compound  space group  method  relative energy of the rutile form [meV per atom]
Ga₂Pd  Fm3̄m, cubic  r²SCAN  188